Formula	System	Functional	Remark	Result
V_O near the a-SiO2/a-InGaZnO4 interface, model 2	1.7 Å into the a-SiO2 from interface 1	hybrid DFT (HSE06)	one site in one model; one charge is only metastable; a nearby site is lower; a lower state of another sort isn't counted; includes a wider rearrangement of the stack; this method missed its lab check	ε(+2/+1) − E_VBM, a-InGaZnO4 2.67 eV
N_O point defect close to the interface of amorphous Al2O3 on amorphous InGaZnO4	6.5 Å into the a-InGaZnO4 from interface 1	TASK	one site in one model; a metastable level in HSE06; includes a wider rearrangement of the stack; a lower state of another sort isn't counted; an unsure charge correction; its depth differs with its charge; the same calculation in HSE06 missed its lab check	ε(+5/+4) − E_VBM, a-InGaZnO4 1.28 eV